DFT results

[TM] monoclinic W2Cr3V3 (C2): computed band gap = 0.00 eV
[HISS] Sr5In3 (Fmmm), Sn substituting for In (site 1 of 3), 1 in 12: density of states within about 0.4 eV of the Fermi level = 0.706 states/eV per atom
[PBEsol+D3(BJ)] SrTe3 (P-421m), (100) surface, 11.6 Å film: ionization potential = 5.18 eV
[HSEsol] monoclinic Ru6TiSi5 (C2/m), V_Ru (q = 0) center (next to 6 Ru, 7 Si and 1 Ti), supercell of 36 atoms: density of states within about 0.4 eV of the Fermi level = 0.162 states/eV per atom
[r2SCAN meta-GGA] hexagonal Cu2Co(11-20) surface (P-6m2), thickness t = 6.2 Å: density of states within about 0.2 eV of the Fermi level = 0.483 states/eV per atom, spin polarisation near the Fermi level = -45.67 %, largest spin moment on one atom = 2.088 μB
[r²SCAN+SOC] cubic Sn2Ni (Fm-3m), Sn_i (q = 0) center, supercell of 24 atoms (remark: doubtful): density of states within about 0.4 eV of the Fermi level = 0.460 states/eV per atom
[rev-vdW-DF2] monoclinic Sb6S4Te5 (C2/m), ultrathin sheet, 1-layer slab: ionization potential = 5.52 eV
[r2SCAN meta-GGA] Bi2Te2Se (P21/m), (010) surface, 4.3 Å film: electron affinity = 4.63 eV
[HSE06 hybrid DFT] TaWMoSi6 (I4mm) (remark: doubtful: it includes the strain energy of another functional's geometry): energy of formation = -0.45 eV per atom
[PET-MAD-S 1.6 (machine-learned potential)] orthorhombic ordered Sn0.375Ge0.625 (Pmm2), V_Ge (q = 0) center (site 1 of 3), Sn-rich limit, 32-atom supercell: defect formation energy = 2.00 eV
[DFT (PBEsol)] triclinic FeZnPO5 (P-1), As_P center, substitution level 1/4: computed widest gap near the Fermi level = 0.252 eV, computed gap between filled and empty levels = 0.000 eV
[HSE06 hybrid DFT] HfSbS4, P substituting for S (next to 2 Hf and 1 Sb) in a sheet, 1 in 24: density of states within about 0.4 eV of the Fermi level = 0.177 states/eV per atom
[HSE06 hybrid DFT] hexagonal Sc2MgN(11-20) surface (P6_3/mmc), thickness t = 8.0 Å: work function = 3.30 eV
[DFT (PBEsol)] monoclinic ordered CsPbI2.25Br0.75 (Pm): hole mass (harmonic mean over directions) = 1.049 m_e, energy of mixing from CsPbBr3 and CsPbI3 in the Pnma structure = 7.960 meV/atom
[HSE06 hybrid DFT] monoclinic CaRb2Br4 (C2/m), Se_Br center (next to 2 Ca), substitution level 1/20: substitution energy = 2.51 eV
[DFT (PBEsol)] orthorhombic Zn2BeSSe2 (Imm2): transverse speed of sound in a polycrystal = 2.792 km/s, elastic Debye temperature = 344.8 K
[r²SCAN+SOC] Be17Hf2 (R-3m), neutral Hf vacancy, 38-atom cell, Be-rich: defect formation energy = 2.56 eV
[r²SCAN+D3(BJ)] monoclinic PbCs2Br4 (C2/m): computed band gap = 3.25 eV
[PBEsol+SOC] orthorhombic CoCrB (Fmmm): net moment = 0.30 μB per atom
[HSE06 hybrid DFT] delafossite AlCuO2 (R-3m): computed widest gap near the Fermi level = 3.496 eV, computed gap between filled and empty levels = 3.496 eV
[r²SCAN+rVV10] orthorhombic ordered In0.5Al0.5Se0.5S0.5 (Pnma): volume = 25.1 Å³ per atom
[r²SCAN+D3(BJ)-ATM] tetragonal SbVO4 (I4_1md), Vac_O (q = 0) center (next to 1 Sb and 2 V), 24-atom supercell, referenced to the pure elements (remark: doubtful: it includes the strain energy of another functional's geometry): defect formation energy = 4.11 eV
[PET-MAD-S 1.6 (machine-learned potential)] tetragonal AuNiBaP (P4/nmm): volume = 21.7 Å³ per atom
[DFT-LDA] rhombohedral Co3Fe2(10-11) surface (R-3m), thickness t = 8.5 Å (remark: not the ground state; doubtful: it includes the strain energy of another functional's geometry): surface energy = 3.55 J/m²
[r²SCAN+rVV10] monoclinic Ir2Fe(001) surface (C2/m), thickness t = 12.1 Å (remark: not the ground state): work function = 5.28 eV
[DFT (PBEsol)] LaTiGe3 (P63/mmc), neutral La vacancy, 30-atom cell, from the pure elements: defect formation energy = 4.72 eV
[HSE06 hybrid DFT] beta-Y2Si2O7, Ta_Y center, substitution level 1/6: lattice constant a = 6.821 Å, lattice constant b = 8.986 Å, lattice constant c = 4.690 Å, mean distance from the doped site to its 6 nearest neighbours = 2.160 Å, change in volume per atom = -1.736 %
[HSE06 hybrid DFT] cubic CuNiScMg (F-43m), Ni_Mg (q = 0) center, supercell of 32 atoms: density of states within about 0.4 eV of the Fermi level = 0.506 states/eV per atom
[DFT (PBEsol)] rhombohedral TiNiLa2O6 (R-3), Li_i (q = 0) center, 30-atom supercell, referenced to the pure elements (remark: not the ground state): defect formation energy = 1.31 eV
[HSE06 hybrid DFT] orthorhombic HfGeSi2O8 (Immm), V_O (q = 0) center (next to 2 Si), supercell of 36 atoms: largest shift of a host atom = 0.507 Å
[r2SCAN meta-GGA] hexagonal Co3Ru3MoW (P-6m2), Fe_Ru center, substitution level 1/9: density of states within about 0.4 eV of the Fermi level = 0.838 states/eV per atom
[MS0] cubic CrSc2H6 (Fm-3m), Mn_Cr center, substitution level 1/4: substitution energy = -0.55 eV